{"formula": "GeSc2Te4", "sg": "I-4", "case": "on the lattice of GeIn2Te4", "xc": "WC", "hole effective mass (harmonic mean over directions) [mₑ]": 0.738}
{"formula": "GaInCdGeN₄", "sg": "I-4", "case": "-3% strain along [100], no Poisson relaxation", "xc": "LAK", "hole effective mass (harmonic mean over directions) [mₑ]": 0.402}
{"formula": "Ba₂MgBi₂ intermetallic", "sg": "Cmc2₁", "xc": "r2SCAN", "hole effective mass (harmonic mean over directions) [mₑ]": 0.256}
{"formula": "strontium magnesium oxide (SrMgO₂)", "sg": "Cmcm", "xc": "r2SCAN", "hole effective mass (harmonic mean over directions) [mₑ]": 1.271}
{"formula": "ordered ZnSe₀.₁₂₅Te₀.₈₇₅", "sg": "Pmm2", "xc": "PBEsol", "hole effective mass (harmonic mean over directions) [mₑ]": 0.208, "median optical transition energy E_med [eV]": 4.459}
{"formula": "ordered Al₂CS₀.₅Se₀.₅", "sg": "I-4", "xc": "r2SCAN", "hole effective mass (harmonic mean over directions) [mₑ]": 0.465, "Hill shear modulus [GPa]": 71.88, "aggregate Young's modulus Y (VRH) [GPa]": 178.8, "elastic stiffness constant C11 [GPa]": 181.9, "elastic stiffness constant C12 [GPa]": 79.37}
{"formula": "Sn2MnTe2F2", "sg": "P-4m2", "xc": "HSE06", "hole effective mass (harmonic mean over directions) [mₑ]": 0.424, "maximum local spin moment [μB]": 4.558}
{"formula": "PtN2", "sg": "Pa-3", "case": "-0.8% biaxial strain in the (001) plane", "xc": "HSE06", "remark": "doubtful", "hole effective mass (harmonic mean over directions) [mₑ]": 0.286}
{"formula": "Se₃S₂", "sg": "Cc", "xc": "vdW-DF-cx", "hole effective mass (harmonic mean over directions) [mₑ]": 1.421}
{"formula": "yttrium lutetium tantalum oxide (YLu₂TaO₇)", "sg": "Cmcm", "xc": "PBEsol", "hole effective mass (harmonic mean over directions) [mₑ]": 1.612}
{"formula": "rubidium potassium sulfide (RbKS₅)", "sg": "Cm", "case": "lattice parameters set to RbKSe₅ values", "xc": "r2SCAN", "hole effective mass (harmonic mean over directions) [mₑ]": 1.675}
{"formula": "Sc2S3", "sg": "Fddd", "case": "at 1.5 GPa", "xc": "r2SCAN+D3(BJ)", "hole effective mass (harmonic mean over directions) [mₑ]": 0.451}
{"formula": "silver vanadium telluride (Ag₃VTe₄)", "sg": "P-43m", "xc": "TASK", "hole effective mass (harmonic mean over directions) [mₑ]": 0.519}
{"formula": "ordered MgSi₀.₂₅Ge₀.₇₅P₀.₅As₁.₅", "sg": "P1", "case": "under uniaxial strain of +0.75% in the [001] direction", "xc": "r2SCAN", "hole effective mass (harmonic mean over directions) [mₑ]": 0.248, "strain energy per atom [meV/atom]": 0.299, "axial stress under uniaxial loading (tensile positive) [GPa]": 0.561}
{"formula": "sulfur (S)", "sg": "C2/c", "xc": "r2SCAN+D3(BJ)", "hole effective mass (harmonic mean over directions) [mₑ]": 1.871}
{"formula": "germanium diselenide (GeSe₂)", "sg": "I-42d", "xc": "PBEsol", "hole effective mass (harmonic mean over directions) [mₑ]": 0.386}
{"formula": "hexagonal close-packed argon", "case": "under an applied pressure of 2 GPa", "xc": "MS1", "hole effective mass (harmonic mean over directions) [mₑ]": 2.320}
{"formula": "rubidium barium arsenide (RbBaAs)", "sg": "P-62m", "xc": "PBEsol", "remark": "doubtful: the gap is so narrow that the bands may be inverted", "hole effective mass (harmonic mean over directions) [mₑ]": 0.202}
{"formula": "C₄H₁₀N₂O₂", "sg": "Pnma", "case": "+0.8% biaxial strain parallel to (100)", "xc": "PBEsol+D3(BJ)", "hole effective mass (harmonic mean over directions) [mₑ]": 3.116}
{"formula": "KRb₂NF₆", "sg": "Fm-3m", "xc": "LDA", "hole effective mass (harmonic mean over directions) [mₑ]": 1.587, "Hill shear modulus [GPa]": 22.85, "aggregate Young's modulus Y (VRH) [GPa]": 60.20, "elastic stiffness constant C11 [GPa]": 116.9, "elastic stiffness constant C12 [GPa]": 23.94}
{"formula": "AuNCO", "sg": "Cmcm", "xc": "MS0", "remark": "doubtful", "hole effective mass (harmonic mean over directions) [mₑ]": 0.446}
{"formula": "ruthenium iron phosphide (RuFeP₄)", "sg": "P2/m", "case": "+1% biaxial strain parallel to (001)", "xc": "r2SCAN+rVV10", "hole effective mass (harmonic mean over directions) [mₑ]": 0.668, "strain energy per atom [meV/atom]": 3.942, "average in-plane stress (tensile positive) [GPa]": 4.665}
{"formula": "C₅H₃I₂N", "sg": "Fmm2", "xc": "AK13", "hole effective mass (harmonic mean over directions) [mₑ]": 1.775}
{"formula": "ordered Mg₀.₂₅Cd₀.₅Zn₀.₂₅Te", "sg": "R3m", "case": "-0.75% biaxial strain parallel to (0001)", "xc": "r2SCAN", "hole effective mass (harmonic mean over directions) [mₑ]": 0.306, "strain energy per atom [meV/atom]": 1.005, "average in-plane stress (tensile positive) [GPa]": -0.571}